Simulation summary

According to MACE-MPA-0 (machine-learned potential), MnAl2Te4 (I-42m) (+1.8% shear strain between [001] and [100]) has a strain energy of 0.628 meV atom⁻¹ and a shearing stress of 0.345 GPa.
At the PET-OMat-S+D3(BJ) (machine-learned potential) level, disilicon dinitride oxide (Si<sub>2</sub>N<sub>2</sub>O) (#36) ((010) biaxial strain, ε = +3%) shows a strain energy of 21.20 meV atom⁻¹ and a mean in-plane normal stress in the tension-positive convention of 9.592 GPa.
At the GGA-PBEsol level, periclase (magnesium oxide) (+3% biaxial strain parallel to (111), zero out-of-plane strain) shows a strain energy of 19.74 meV atom⁻¹ and a mean in-plane normal stress in the tension-positive convention of 10.98 GPa.
At the r²SCAN level, L21 VFe<sub>2</sub>Al (-4.5% uniaxial deformation along [001]) shows a strain energy of 32.16 meV atom⁻¹ and a σ<sub>uniaxial</sub> (tensile > 0) of -20.92 GPa.
According to r²SCAN, lithium hexafluorostannate (Li<sub>2</sub>SnF<sub>6</sub>) (#162) (-0.5% uniaxial deformation along [11-20]) has a strain energy of 0.072 meV atom⁻¹ and a σ<sub>uniaxial</sub> (tensile > 0) of -0.454 GPa.
At the PET-MAD-S 1.6 (machine-learned potential) level, SrPSe<sub>3</sub> (#14) ((001) biaxial strain, ε = +0.75%) shows a strain energy of 0.417 meV atom⁻¹ and a mean in-plane normal stress in the tension-positive convention of 0.309 GPa.
According to GGA-PBE, yttrium fluoride (YF<sub>3</sub>) (#62) (+4.5% biaxial strain parallel to (001), zero out-of-plane strain) has a strain energy of 33.94 meV atom⁻¹ and a mean in-plane normal stress in the tension-positive convention of 8.431 GPa.
At the PET-MAD-S 1.6 (machine-learned potential) level, GaBO<sub>2</sub>S (#46) ([010]–[001] shear strain: +2.4%) shows a strain energy of 0.645 meV atom⁻¹ and a shearing stress of 0.614 GPa.